{"formula": "PbZrBr6", "case": "two-dimensional structure, -3% biaxial strain in its plane", "xc": "LDA", "CBM depth below vacuum [eV]": 4.35}
{"formula": "ordered W0.5Mo0.5S2", "case": "two-dimensional structure", "xc": "PBEsol", "CBM depth below vacuum [eV]": 4.17}
{"formula": "WSeTe", "case": "two-dimensional structure", "xc": "PBE", "CBM depth below vacuum [eV]": 3.63}
{"formula": "Ti2S2SeTe", "case": "two-dimensional structure, on the lattice of Zr2S2SeTe", "xc": "HSE06", "CBM depth below vacuum [eV]": 4.95}